DFT results

tetragonal YMnRuSi2 (#119) | DFT (r2SCAN) | per-atom electron population of the occupied Si(3p) states 3.0 | normalized first moment of the occupied Si 3p projected density of states about E_F -3.52 eV
rhombohedral Hg3TiO2F6 (#166) | r2SCAN+rVV10 | energy separation between the two highest valence bands 1.05 eV